Simulation summary

- α-cristobalite SiO2(101) with 4.9 single silanols per nm², reaction O-AlMeCl* + NH2 → O-AlCl(CH2)* + NH3 (hydrogen abstraction by a radical; following O-H* + AlMe2Cl → O-AlMeCl* + CH4; the grafted Al is bonded to one O and one OH of the surface), 1.63 nm² cell: RPBE//r²SCAN+rVV10 (remark: not checked against measurements; a lower path may exist; depends by tenths of an eV on whether the radical is hydrogen-bonded; depends on whether the radical takes a hydrogen bond) activation barrier (from the adsorbed state) 0.19 eV, transition-state energy (relative to the separated reactants) 0.20 eV, reverse barrier (from the adsorbed products) 0.54 eV